DFT results

As on the Si site (next to 3 Pb and 1 Si) in PbSi₃ in R3m (x_As = 4.76%) was studied in PBEsol, where its lattice constant a equals 4.082 Å, its c-axis length equals 20.27 Å, its avg. dopant–NN distance (4 neighbors) equals 2.613 Å and its relative variation of the volume per atom equals 0.569 %.
TiSiC2 in P1 was studied in r2SCAN, where its lattice constant a equals 3.192 Å, its length of lattice vector b equals 3.192 Å and its c-axis length equals 21.27 Å.
In substituting for Mn in K6MnO4 in P63mc (1 in 4) was studied in PBEsol, where its lattice constant a equals 8.619 Å, its c-axis length equals 6.529 Å, its avg. dopant–NN distance (4 neighbors) equals 2.100 Å and its relative variation of the volume per atom equals 3.096 %.
Ge9Si in I-4m2 was studied in PBEsol, where its lattice constant a equals 3.990 Å and its c-axis length equals 28.25 Å.
Within PBE, HfGeO₄ in Cmmm is found to have a lattice constant a of 6.580 Å, a length of lattice vector b of 6.716 Å, a c-axis length of 3.077 Å, a crystallographic density D_x of 7.696 g/cm^3, a mean NN distance of 1.960 Å and an average distance from Hf to its 6 nearest neighbors of 2.082 Å.
Within PBE, Sn at a substitutional site in Sb in C2/m (biaxial ε_∥ = -1% on (10-10), 3.12% Sn) is found to have a lattice constant a of 7.606 Å, a length of lattice vector b of 4.335 Å, a c-axis length of 4.572 Å, an avg. dopant–NN distance (3 neighbors) of 2.972 Å and a relative variation of the volume per atom of -0.518 %.
Within PBE, Mn₄SSe₇ in R3 is found to have a lattice constant a of 8.239 Å and a c-axis length of 10.23 Å.
Within PBEsol, half-Heusler ZrCoSb is found to have a lattice constant a of 6.024 Å, a crystallographic density D_x of 8.264 g/cm^3, a mean NN distance of 2.608 Å and an average distance from Sb to its 4 nearest neighbors of 2.608 Å. In the lab, it shows a = 6.068 Å (MgAgAs type (half-Heusler)).